First-principles data

crystal & case & functional & remark & on-site IFC of Sr (softest axis) [eV/Å²] & Sr self-force constant in the principal direction of intermediate stiffness [eV/Å²] & maximum principal value of the onsite force-constant tensor Φ_ii of the strontium atom [eV/Å²] \\
\hline
diamond-cubic Ge & substitutional strontium atom (Sr_Ge), charge state -2, Sr relaxed off-center, resembling an interstitial–vacancy pair & DFT-r2SCAN & rough, as an atom is too loosely held to be harmonic & 3.4 & 3.4 & 11.0 \\